Cu2V2O7 [Fdd2], (010) surface, 10.2 Å film by r²SCAN+D3(BJ) (remark: not the ground state) → IP 6.91 eV
Cd3ZnS3Te [P3m1], (11-20) surface, 8.3 Å film by HSE06 → IP 6.07 eV
rock-salt potassium bromide, (001)-oriented surface, thickness t = 16.4 Å by WC → IP 6.01 eV [measured: KBr (Fm-3m): ionisation energy = 8.37 eV (photoelectric threshold)]
CaTiSb$_{2}$ (calcium titanium antimonide) [R3m], (11-20)-oriented surface, thickness t = 6.0 Å by MGGAC → IP 3.63 eV
CdPb$_{3}$SSe$_{3}$, neutral Pb antisite on the Cd site (Pb$_{\mathrm{Cd}}$) in a sheet, 32-atom host supercell by r2SCAN (remark: doubtful) → IP 4.69 eV
TlCu$_{3}$S$_{2}$ (thallium copper sulfide) [C2/m], (110)-oriented surface, thickness t = 10.9 Å by MS1 → IP 4.41 eV
ordered Sr$_{0.5}$Ca$_{0.5}$CuP [P-3m1], (11-20)-oriented surface, thickness t = 6.0 Å by r²SCAN+rVV10 → IP 3.97 eV
BiSbSeTe$_{2}$, P dopant on a Sb site (P$_{\mathrm{Sb}}$) in a sheet, site fraction 1/7 by r2SCAN (remark: doubtful) → IP 5.30 eV
ordered Mg$_{0.5}$Cd$_{0.5}$S$_{0.75}$Te$_{0.25}$ [R3m], (11-20)-oriented surface, thickness t = 6.3 Å by r2SCAN → IP 5.91 eV
NaGaO2 [Pna21], (010) surface, 3.6 Å film by HSE06 → IP 6.38 eV
Ca$_{4}$MgTe$_{5}$ (calcium magnesium telluride) [R-3m], (11-20)-oriented surface, thickness t = 8.8 Å by r2SCAN → IP 4.69 eV
ZnCd$_{2}$SeTe$_{2}$ [Cm], (010)-oriented surface, thickness t = 6.6 Å by r2SCAN → IP 5.63 eV
Cd2Zn3S2Se3 [R3m], (11-20) surface, 4.0 Å film by BEEF-vdW → IP 6.15 eV
Cs$_{2}$Po$_{5}$ [C2/m], (001)-oriented surface, thickness t = 5.3 Å by r2SCAN → IP 3.32 eV
Ba2ThCu2Se5 [C2/m], (010) surface, 6.3 Å film by r²SCAN+D3(BJ)-ATM → IP 3.72 eV
BaScAuS$_{3}$ (barium scandium gold sulfide) [Cmcm], (110)-oriented surface, thickness t = 3.8 Å by HISS → IP 5.81 eV